First-principles data

Task: estimate the r²SCAN result for ordered HfCoIrGa₀.₅Al₀.₅ (100) [P4̄m2] (top layer HfCoIrAl, then HfCoIrGa).
Answer: work function 4.41 eV

Task: estimate the r²SCAN result for Ca₃Ir₄Si₄ (110) [I4̄3m] (top layer a half layer of Ca, then Si).
Answer: work function 3.15 eV

Task: estimate the r²SCAN result for Ag₂NiO₄Rh (111̄) [P2/m] (top layer 2 O, then Ag₂NiRh).
Answer: work function 4.97 eV

Task: estimate the r2SCAN+rVV10 result for PTeY₂ (101̄1) [P6₃/mmc] (top layer a half layer of P, then Te).
Answer: work function 3.91 eV

Q: What does r²SCAN give for AsSc₅Se₄ (001) [Immm] (top layer Se, then Sc)?
A: The work function is 2.94 eV.

Task: estimate the r²SCAN result for the (10-10) surface of kotulskite (PdTe) [P63/mmc] (ending in Te over 2 Pd).
Answer: work function 4.94 eV

Q: What does r2SCAN+rVV10 give for AgCu₂SbTe₄ (101) [I4̄2m] (top layer a half layer of Te, then Cu, Te and Sb)?
A: The work function is 5.05 eV.

Q: What does r²SCAN give for AlAu₄Mg (112̄) [C2/m] (top layer AlAu4Mg, then AlAu4Mg)?
A: The work function is 4.57 eV.

Q: What does r²SCAN give for MnNb₄S₈ (0001) [P6₃/mmc] (top layer 4 S, then 4 Nb)?
A: The work function is 6.13 eV.

Task: estimate the r²SCAN result for ordered Ta₀.₅Nb₀.₅SiAs (001) [P4mm] (top layer As, then Ta).
Answer: work function 5.21 eV

Q: What does r²SCAN give for the (112) surface of Sr2Cu3O4Br2 [I4/mmm] (ending in Sr over CuO2Br2)?
A: The work function is 3.68 eV.

Task: estimate the r²SCAN result for La₄Ni₃O₁₀ (001) [I4/mmm] (top layer NiO₂, then La).
Answer: work function 6.17 eV

Q: What does r²SCAN give for ζ′-Ag₂Ga (0001) (top layer Ag₃Ga, then Ag₃Ga₂)?
A: The work function is 4.03 eV.

Q: What does r²SCAN give for CuGeP₃Si (001) [Cm] (top layer P, then Si)?
A: The work function is 5.94 eV.

Q: What does r²SCAN give for GePdSc (0001) [P6̄2m] (top layer Pd₃Ge₂, then Sc₃Ge)?
A: The work function is 4.98 eV.

Q: What does r²SCAN give for the (11-20) surface of Sc4Pd2CuGa [R-3m] (ending in Sc4Pd2CuGa over Sc4Pd2CuGa)?
A: The work function is 3.67 eV.

Task: estimate the r²SCAN result for CaIr₂O₉Sr₃ (001) [P2₁/c] (top layer a half layer of Sr₂Ca₂, then O, O, O, O, O, O, Sr₂Ir₂, O, O and O).
Answer: work function 2.66 eV

Q: What does r²SCAN give for the (001) surface of Dy2CuGe6 [Amm2] (ending in 2 Ge over Dy)?
A: The work function is 5.17 eV.

Q: What does r²SCAN give for the (100) surface of Zr4CuO2 [Cmcm] (ending in Zr4CuO2 over Zr4CuO2)?
A: The work function is 3.08 eV.

Q: What does r2SCAN+rVV10 give for BiSTe (101̄) [C2/m] (top layer a half layer of S, then Bi)?
A: The work function is 5.32 eV.

Q: What does r²SCAN give for Ge₂Ni₂Yb (001) [I4/mmm] (top layer a half layer of Yb, then Ge)?
A: The work function is 2.39 eV.

Task: estimate the r²SCAN result for B₂PTa₅ (110) [I4/mcm] (top layer a half layer of Ta, then B).
Answer: work function 3.99 eV

Task: estimate the r²SCAN result for IrSiTa (100) [Pnma] (top layer Ta, then Ta).
Answer: work function 4.15 eV

Task: estimate the r²SCAN result for the (110) surface of UV2Al20 [Fd-3m] (ending in 5 Al over UVAl5).
Answer: work function 4.39 eV

Q: What does r²SCAN give for Heusler AlCo₂Ti (100) [Fm3̄m] (top layer 2 Co, then TiAl)?
A: The work function is 4.35 eV.

Task: estimate the r²SCAN result for CaMg₂Pt (011) [Pnma] (top layer CaMg, then Pt).
Answer: work function 2.75 eV

Q: What does r²SCAN give for Pd₅Se (001) [C2/m] (top layer a half layer of Se, then Pd)?
A: The work function is 4.97 eV.

Q: What does r²SCAN give for LaNi₂Rh₃ (0001) [P6/mmm] (top layer 3 Rh, then LaNi₂)?
A: The work function is 5.14 eV.

Task: estimate the r²SCAN result for Mg₂₃Sr₆ (100) [Fm3̄m] (top layer a half layer of Mg, then 4 Mg and Sr).
Answer: work function 3.52 eV

Q: What does r²SCAN give for full-Heusler Co₂SiTi (110) (top layer Co2SiTi, then Co2SiTi)?
A: The work function is 4.37 eV.

Q: What does r²SCAN give for Bi₂Li₃Pr (011̄1) [P3̄m1] (top layer Li, then Li and Bi)?
A: The work function is 2.54 eV.

Task: estimate the r²SCAN result for La₂Ni₂Zn (101) [Immm] (top layer Zn, then La).
Answer: work function 3.00 eV